Calculated properties

crystal & symmetry & case & expt. & functional & remark & result \\
\hline
bcc Mo & - & (110) slab, 11.0 Å film & - & DFT (LDA) & - & average DOS within approximately ±0.2 eV of the Fermi level 0.823 states/eV per atom \\
GaAlNP & Pmn21, #31 & - & - & PET-OMat-S (machine-learned potential) & - & enthalpy of formation -0.46 eV per atom \\
Hf2TiSnS4Se4 & Cm, #8 & - & - & PBE+D3(BJ) & - & V/N 22.7 Å^3/atom \\
Ga3AlN4 & Cmm2, #35 & neutral gallium-on-aluminum antisite defect (GaAl), under +1% of biaxial strain in the (110) plane, 32-atom cell, from the pure elements & - & DFT-PBEsol & doubtful: it includes the strain energy of another functional's geometry & defect formation enthalpy ΔHf 1.77 eV \\
FeB-type TiSi & - & neutral interstitial carbon atom (C(i)), 32-atom cell, Ti-rich & - & DFT (LDA) & doubtful: it includes the strain energy of another functional's geometry & defect formation enthalpy ΔHf 1.48 eV \\
ScNbO4 & Pc, #7 & - & - & DFT-PBEsol & - & ρ 5.206 g/cm³; average nearest-neighbor distance 1.977 Å; a-axis length 4.990 Å; lattice constant b 5.070 Å; lattice parameter c 5.157 Å; conventional unit-cell parameter β 99.25 ° \\
NbP & I41md, #109 & - & - & DFT-r2SCAN & - & V/N 15.9 Å^3/atom \\
W3Te2S4 & - & nanosheet & - & DFT-PBEsol & - & electron affinity χ 3.57 eV \\
Pb2SnS2Se & C2, #5 & - & - & PET-OMat-S (machine-learned potential) & - & V/N 27.4 Å^3/atom \\
SnSi5C6 & P3m1, #156 & neutral silicon-on-tin antisite defect (SiSn), 48-atom cell, from the pure elements & - & DFT-r2SCAN & - & defect formation enthalpy ΔHf -3.43 eV \\
CuInS2 & P63/mmc, #194 & germanium dopant on an indium site (GeIn), 1 in 8 & - & DFT-PBE & doubtful: it includes the strain energy of another functional's geometry & energy of substitution 1.26 eV \\
Au2CuSn3 & P-3m1, #164 & - & - & DFT-PBEsol & - & average DOS within approximately ±0.4 eV of the Fermi level 0.336 states/eV per atom; GH 29.94 GPa; Young's modulus E in the Hill approximation 80.94 GPa; elastic modulus C11 117.3 GPa; elastic modulus C12 82.05 GPa; elastic modulus C13 63.87 GPa \\
In3AlAs4 & Pmm2, #25 & neutral arsenic-site vacancy (VAs) (next to 1 Al and 3 In), 32-atom cell, from the pure elements & - & PET-OMat-S (machine-learned potential) & - & defect formation enthalpy ΔHf 2.44 eV \\
B27 FeB & - & (001) slab, 7.9 Å film & - & DFT-PBEsol & - & net magnetization 0.82 μB per atom \\
zinc blende SiGe & F-43m, #216 & (110) slab, 11.9 Å film, hydrogen-capped & Si0.5Ge0.5 (alloy, amorphous): optical gap 1.45 eV (film, hydrogenated a-Si,Ge:H, about 50 at.% Ge, glow discharge, Tauc plot) & HSE06@PBE & - & calculated Eg 1.60 eV \\
ZrTiC2 & R-3m & neutral O interstitial, 28-atom cell, from the pure elements & - & DFT-PBE & - & defect formation enthalpy ΔHf 1.06 eV \\
MgInAlO4 & R3m, #160 & - & - & DFT (LDA) & - & calculated maximum bandgap in the neighbourhood of the Fermi energy 2.479 eV; calculated energy separation between the highest filled and lowest empty states 2.479 eV \\
Pd5GaAs & P4/mmm & Cd substituting for Ga, 1 in 4 & - & PET-OMAD-S (machine-learned potential) & - & energy of substitution 0.79 eV \\
Ba3TiO5 & I4/mcm, #140 & - & - & TPSS & - & calculated Eg 2.97 eV \\
Ga3AsSb2 & P3m1 & Te substituting for Sb (site 1 of 2), 1 in 8 & - & RPBE & doubtful: it includes the strain energy of another functional's geometry & energy of substitution 0.05 eV \\
WSSe & P-6m2 & - & - & PBE+D3(BJ) & - & a-axis length 3.214 Å; lattice parameter c 12.46 Å \\
GaSb-I & - & (110) slab, 4.4 Å film & bulk GaSb (F-43m): band gap 0.67 eV (direct) & revPBE & - & calculated Eg 0.99 eV \\
Mg2GeHfO6 & R3 & neutral Mg vacancy (site 2 of 2), 40-atom cell, from the pure elements & - & DFT-r2SCAN & - & defect formation enthalpy ΔHf 9.50 eV \\
L12-ordered Fe3Pt & - & (111) slab, 6.4 Å film & - & PW91 & - & workfunction 4.68 eV \\